crystal  space group  case  functional  bulk elastic modulus [GPa]  expt.
CsAu3O4  C2/m  -  r2SCAN meta-GGA  26  -
BaPbTi2O6  Pmm2  -  r2SCAN meta-GGA  92  -
Os3As2P4  Pnnm  -  r2SCAN meta-GGA  207  -
IrCuB  Fdd2  -  r2SCAN meta-GGA  202  -
SrRuZn2  R-3m  spin-restricted  r2SCAN meta-GGA  73  -
Ca2Au2Pb  P4/mbm  -  r2SCAN meta-GGA  55  -
TaV3B4  Pmm2  -  DFT (PBE)  273  -
NiRuAs  P4/nmm  -  DFT (PBE)  197  -
YCoGa3Ge  I4mm  -  r2SCAN meta-GGA  97  -
Eu6Sn2NCl  Fm-3m  -  r2SCAN meta-GGA  43  -
SrPdF4  I4/mcm  -  r2SCAN+rVV10  77  -
VCrNi4Be2  P4/mmm  -  r2SCAN meta-GGA  185  -
Hf2Ta3C5  I4/mmm  -  r2SCAN meta-GGA  302  -
NaH  F-43m  -  r2SCAN meta-GGA  18  NaH (NaCl, Fm-3m): bulk modulus 19 GPa
Ta3W5B7  Amm2  -  r2SCAN meta-GGA  327  -
BaHgTe2  Pnma  -  r2SCAN+rVV10  28  -